formula	space group	case	theory	remark	calculated energy gap [eV]
V2Ru	-	(0001) film, about 13 Å thick ({111} on the underlying cubic axes), with Nb for the outermost V	HSE	-	0.0
In4GaTe5	Immm	-	vdW-DF-cx	-	0.0
Cd3S2Se	Cc	(010) surface, 10.9 Å film	HSEsol	-	2.2
monoclinic La4Pd2Sn5	C2/m, #12	(110)-oriented surface, 8.6 Å film	r²SCAN	-	0.0
ZrSnS4	P21	-	HSE	-	1.5
hexagonal Hf2CSb	P63/mmc, #194	(11-20)-oriented surface, 5.1 Å film	GGA-PBEsol	-	0.0
tetragonal YFeSi	P4/nmm, #129	(100)-oriented surface, 6.0 Å film	PBEsol+SOC	-	0.0
ordered AlP0.6As0.4	-	thin film exposing the (010) face, about 8 Å thick ({110} on the underlying cubic axes), with Sb for the outermost As	HISS	-	2.0
orthorhombic TaWCo6	Pmm2, #25	-	HSE	-	0.0
tetragonal RuRhPt2Co2Al6	I4mm, #107	-	LAK	-	0.0
rhombohedral Ba2AgCu	R3m, #160	-	HSE	-	0.0
orthorhombic Hf2Nb3MoN6	Amm2, #38	-	GGA-PBEsol	-	0.0
tetragonal TiIr4Al5	P4/mmm, #123	-	HSE	-	0.0
orthorhombic TiPt5	Cmmm, #65	(100)-oriented surface, 9.7 Å film	HISS	-	0.0
tetragonal BaZn2AlSn	I4mm, #107	(100)-oriented surface, 4.6 Å film	HSE	-	0.0
tetragonal PrFeSi	P4/nmm, #129	-	PBEsol+DMFT	4f levels left out	0.0